Calculated properties

Ta8Au [I4/mmm]
functional: hybrid DFT (HSE06)
formation energy: -0.08 eV/atom

InGaAlSbP4 [Pm]
functional: DFT-PBEsol
formation energy: -0.12 eV/atom